## CdGaBO4 (I-4)
r2SCAN + spin-orbit coupling results
electronic band gap at the r2SCAN+SOC level: 3.13 eV

## Be2MgRb2Se4 (C2/m)
r2SCAN + spin-orbit coupling results
electronic band gap at the r2SCAN+SOC level: 3.20 eV

## HgLiCsSe2 (I-4m2)
r2SCAN + spin-orbit coupling results
electronic band gap at the r2SCAN+SOC level: 1.25 eV

## C24H18N4 (P-1)
r2SCAN + spin-orbit coupling results
electronic band gap at the r2SCAN+SOC level: 2.42 eV

## BaPt2Se3 (P41212)
r2SCAN + spin-orbit coupling results
electronic band gap at the r2SCAN+SOC level: 1.08 eV

## PaAc2TlS6 (R3)
r2SCAN + spin-orbit coupling results
electronic band gap at the r2SCAN+SOC level: 1.37 eV

## N2S3O2 (C2/c)
r2SCAN + spin-orbit coupling results
electronic band gap at the r2SCAN+SOC level: 1.52 eV

## IrTeI (P2_1/m)
r2SCAN + spin-orbit coupling results
electronic band gap at the r2SCAN+SOC level: 0.76 eV

## TiRb2PoS2 (Cmcm)
r2SCAN + spin-orbit coupling results
electronic band gap at the r2SCAN+SOC level: 0.70 eV

## C14N4Cl4F6 (P-1)
r2SCAN + spin-orbit coupling results
electronic band gap at the r2SCAN+SOC level: 2.11 eV

## BeLi2Br4 (I-42m)
r2SCAN + spin-orbit coupling results
electronic band gap at the r2SCAN+SOC level: 5.78 eV

## Sn2GeS4 (P2_1/m)
r2SCAN + spin-orbit coupling results
electronic band gap at the r2SCAN+SOC level: 1.30 eV

## Ga2AgLiTe4 (I-4)
r2SCAN + spin-orbit coupling results
electronic band gap at the r2SCAN+SOC level: 1.35 eV

## BiBaK (P6_3/mmc)
r2SCAN + spin-orbit coupling results
electronic band gap at the r2SCAN+SOC level: 0.28 eV

## Cs3Ge2Br9 (P3m1)
r2SCAN + spin-orbit coupling results
electronic band gap at the r2SCAN+SOC level: 0.81 eV

## BeCd3Se4 (P-43m)
r2SCAN + spin-orbit coupling results
electronic band gap at the r2SCAN+SOC level: 1.56 eV

## C14H10N4S2 (P2_1/c)
r2SCAN + spin-orbit coupling results
electronic band gap at the r2SCAN+SOC level: 2.25 eV

## RbCuZnSe2 (Cmme)
r2SCAN + spin-orbit coupling results
electronic band gap at the r2SCAN+SOC level: 2.23 eV

## SrLiNa2Br5 (Cmc2_1)
r2SCAN + spin-orbit coupling results
electronic band gap at the r2SCAN+SOC level: 4.50 eV

## α-B2O3 (P3_121)
r2SCAN + spin-orbit coupling results
electronic band gap at the r2SCAN+SOC level: 7.35 eV
measured: band gap 9.0 eV (α, hexagonal)

## Ba2InO3Br (P4/nmm)
r2SCAN + spin-orbit coupling results
electronic band gap at the r2SCAN+SOC level: 2.53 eV

## U3SrRb4O12 (Im-3m)
r2SCAN + spin-orbit coupling results
electronic band gap at the r2SCAN+SOC level: 1.70 eV

## Rb2Ga2As2O (C2/m)
r2SCAN + spin-orbit coupling results
electronic band gap at the r2SCAN+SOC level: 1.29 eV

## KTl2AsBr6 (R-3)
r2SCAN + spin-orbit coupling results
electronic band gap at the r2SCAN+SOC level: 3.04 eV